First-principles data

[HSE06] H adatom on a freestanding GaS monolayer: equilibrium charge state at midgap = 1 e, upper end of the range of stable charges = 1 e, minimum stable charge state = -1 e
[dielectric-dependent range-separated hybrid r2SCAN] Hf-site Mn in free-standing 1T-HfSe2 single layer: equilibrium charge state at midgap = -1 e, upper end of the range of stable charges = 0.00 e, minimum stable charge state = -2 e
[dielectric-dependent range-separated hybrid r2SCAN] N_S in freestanding 1L MoS2 (2H phase, biaxial strain ε = +2%): equilibrium charge state at midgap = 0.00 e, upper end of the range of stable charges = 1 e, minimum stable charge state = -1 e
[rev-vdW-DF2] Ge substituting for In in free-standing monolayer InSe: equilibrium charge state at midgap = 1 e
[rev-vdW-DF2] vacant S site in free-standing monolayer 1T-PtS2: equilibrium charge state at midgap = 0.00 e
[rev-vdW-DF2] single Nb-for-W substitution in a freestanding 2H-WS2 monolayer strained in plane to ε_xx = ε_yy = −2%: equilibrium charge state at midgap = -1 e
[HSE06] Se_S point defect in 1L Janus WSSe (2H), free-standing: equilibrium charge state at midgap = 0.00 e, sole stable charge state = 0.00 e
[HSE06] S-site N in free-standing 1T-SnS2 single layer (remark: a further charge may be stable): equilibrium charge state at midgap = 0.00 e, upper end of the range of stable charges = 2 e, minimum stable charge state = -1 e
[r2SCAN+rVV10] In on Se's site in free-standing monolayer 2H-WSe2: equilibrium charge state at midgap = 0.00 e
[r2SCAN+rVV10] Cl on S's site in free-standing monolayer MoSSe (Janus 2H): equilibrium charge state at midgap = 1 e
[HSE06] Te on W's site in free-standing monolayer 2H-WTe2: equilibrium charge state at midgap = 0.00 e, upper end of the range of stable charges = 1 e, minimum stable charge state = -1 e
[rev-vdW-DF2] Ni_Pd substitutional impurity in unsupported 2D penta-PdSe2: equilibrium charge state at midgap = 0.00 e
[HSE06] an adatom of Hf on free-standing monolayer 1T-PtSe2: equilibrium charge state at midgap = 0.00 e, upper end of the range of stable charges = 1 e, minimum stable charge state = -1 e
[HSE06] a vacancy of Sb beside a vacancy of Sb in free-standing monolayer antimonene (buckled honeycomb): equilibrium charge state at midgap = 0.00 e, upper end of the range of stable charges = 0.00 e, minimum stable charge state = -1 e
[HSE06] SH on P's site in free-standing monolayer phosphorene: equilibrium charge state at midgap = 0.00 e, sole stable charge state = 0.00 e
[HSE06] an adatom of Ti on free-standing monolayer 2H-MoTe2: equilibrium charge state at midgap = 1 e, upper end of the range of stable charges = 2 e, minimum stable charge state = -1 e
[HSE06] Pd adsorbed on free-standing single-layer 2H-MoSe2: equilibrium charge state at midgap = 0.00 e, sole stable charge state = 0.00 e
[dielectric-dependent range-separated hybrid r2SCAN] Ge on Ga's site in free-standing monolayer GaSe: equilibrium charge state at midgap = 1 e, upper end of the range of stable charges = 1 e, minimum stable charge state = -1 e
[dielectric-dependent range-separated hybrid r2SCAN] Hf on Zr's site in free-standing monolayer 1T-ZrS2: equilibrium charge state at midgap = 0.00 e, sole stable charge state = 0.00 e
[dielectric-dependent range-separated hybrid r2SCAN] In substituting for Bi in free-standing monolayer BiOCl: equilibrium charge state at midgap = 0.00 e, upper end of the range of stable charges = 2 e, minimum stable charge state = -2 e
[rev-vdW-DF2] substitutional Sn on the B site (Sn_B) in freestanding monolayer h-BN: equilibrium charge state at midgap = -1 e
[r2SCAN+rVV10] Ge on Sn's site in free-standing monolayer SnS (puckered): equilibrium charge state at midgap = 0.00 e
[rev-vdW-DF2] P on As's site in free-standing monolayer arsenene (buckled honeycomb): equilibrium charge state at midgap = 0.00 e
[dielectric-dependent range-separated hybrid r2SCAN] vacancy of Cl in free-standing monolayer ZrNCl (β): equilibrium charge state at midgap = 1 e, upper end of the range of stable charges = 1 e, minimum stable charge state = 0.00 e